{"formula": "fluorite-type CuAl2", "sg": "Fm-3m", "xc": "DFT (r2SCAN)", "position of the reflectivity dip [nm]": 620, "dip reflectivity R_dip [%]": 23}